* otherwise clean GaAs(001) with the β2(2×4) reconstruction, reaction Ga(C2H5)2* → GaC2H5* + H* + C2H4(g) (β-hydride elimination; the group's β H atom goes to a surface As atom that is two bonds from its site) at a threefold atom at the trench's edge and the dimer atom that it bears (Ga-H and As-Ga(C2H5)2), in-plane supercell area 2.55 nm²: r2SCAN+rVV10 H-As distance at the transition state (a bond that the reaction forms) 1.61 Å, C-H distance at the transition state (a bond that the reaction breaks) 1.81 Å, Ga-C distance at the transition state (a bond that the reaction breaks, shorter of two) 2.25 Å, Ga-C distance at the transition state (a bond that the reaction breaks, longer of two) 2.96 Å, lower bound on the transition state's imaginary frequency 600 cm-1